Simulation summary

Formula  Symmetry  System  Functional  Result  observed
tetragonal hafnium oxide  -  -  DFT (PBEsol)  cell parameter a 3.567 Å; length of lattice vector c 5.166 Å  -
4Ha-niobium diselenide  -  -  r2SCAN+D3(BJ)  cell parameter a 3.460 Å; length of lattice vector c 25.20 Å  a = 3.44, c = 25.24 Å (4Ha)
TiAu₂  I4/mmm, no. 139  Mg_{Au}, 1 of 18 replaced  DFT (r2SCAN)  cell parameter a 3.433 Å; length of lattice vector c 8.632 Å; average of the 10 shortest interatomic distances from the doping site 2.848 Å; per-atom volume change ΔV/V_0 0.499 %  -
SrCa2PbTe4  P2/m  -  DFT (r2SCAN)  cell parameter a 7.964 Å; cell length b 4.597 Å; length of lattice vector c 7.994 Å  -
mitrofanovite Pt₃Te₄  -  N_{Te} (site 2 of 2), 1 of 16 replaced  DFT (r2SCAN)  cell parameter a 3.954 Å; length of lattice vector c 37.23 Å; average of the 3 shortest interatomic distances from the doping site 2.026 Å; per-atom volume change ΔV/V_0 -1.992 %  -
ScHf₃N₂  P3̄m1, no. 164  -  DFT (r2SCAN)  cell parameter a 6.463 Å; length of lattice vector c 5.184 Å  -
Ga₁₂Al₆ON₁₄As₃  P31m, no. 157  -  DFT (r2SCAN)  cell parameter a 5.698 Å; length of lattice vector c 16.46 Å  -
Cu₂CdGeS₃Se  Cm, no. 8  Ag_{Cd}, 1 of 4 replaced  DFT (r2SCAN)  cell parameter a 7.871 Å; cell length b 7.863 Å; length of lattice vector c 6.559 Å; average of the 4 shortest interatomic distances from the doping site 2.545 Å; per-atom volume change ΔV/V_0 -0.525 %  -
ZrGeO₄ (zirconium germanate)  I4₁/amd, no. 141  H_{O}, 1 of 24 replaced  hybrid DFT (HSE06)  cell parameter a 6.689 Å; length of lattice vector c 6.284 Å; average distance from the impurity site to its closest neighbour 1.814 Å; per-atom volume change ΔV/V_0 0.062 %  -
SnGeO4  Pmmm  -  hybrid DFT (HSE06)  cell parameter a 3.032 Å; cell length b 6.487 Å; length of lattice vector c 6.532 Å; mass per unit volume 6.601 g cm⁻³; mean nearest-neighbor separation 1.941 Å; minimum interatomic distance 1.889 Å  -
LiYF₄ (YLF)  I4₁/a, no. 88  -  DFT (PBEsol)  cell parameter a 5.157 Å; length of lattice vector c 10.66 Å; mass per unit volume 4.025 g cm⁻³; mean nearest-neighbor separation 1.951 Å; mean bond length at the Y site for 8-fold coordination 2.262 Å  a = 5.17, c = 10.74 Å (single crystal), density = 3.99 g/cm³ (scheelite, 300 K)
SrAgZn₂In  C2, no. 5  Li_{Ag}, 1 of 5 replaced  DFT (r2SCAN)  cell parameter a 6.265 Å; cell length b 11.57 Å; length of lattice vector c 4.422 Å; average of the 5 shortest interatomic distances from the doping site 2.725 Å; per-atom volume change ΔV/V_0 -0.033 %  -